HSE run on palladium(II) oxychloride (Pd₂OCl₂) (space group #141) finished: calculated bandgap = 2.5 eV
r2SCAN+U run on Sr₅Fe₂MoO₁₂ (space group #146) finished: calculated bandgap = 1.3 eV
r²SCAN run on CsRhAuAs (space group #129) finished: calculated bandgap = 0.0 eV
r²SCAN run on Ta2NiSi2 (space group C2/m) finished: calculated bandgap = 0.0 eV
HSE run on LiCuTe (space group #216) finished: calculated bandgap = 2.2 eV
PBE0 run on beryllium sulphate (BeSO₄) (space group #7) finished: calculated bandgap = 9.6 eV
r²SCAN run on La₂PtN₂ (space group #139) finished: calculated bandgap = 0.0 eV
GGA-PBEsol run on Na4Ba5Pd5 (space group Pm) finished: calculated bandgap = 0.0 eV
DD-r2SCANH with spin-orbit coupling run on YBiO₂I₂ (space group #99) finished: calculated bandgap = 2.6 eV
HSEsol run on K₂CdSiS₄ (space group #5) finished: calculated bandgap = 3.8 eV
HSE run on Dion–Jacobson RbSr₂Nb₃O₁₀ finished: calculated bandgap = 3.0 eV
HSEsol run on NaAlSiS₄ (space group #82) finished: calculated bandgap = 4.4 eV